Calculated properties

| formula | space group | functional | enthalpy of formation [eV per atom] |
|---|---|---|---|
| RbCuScF₆ | P312 | SevenNet-l3i5 (machine-learned potential) | -2.93 |
| Ni₃GeSe₄ | Pc | MACE-MPA-0 (machine-learned potential) | -0.21 |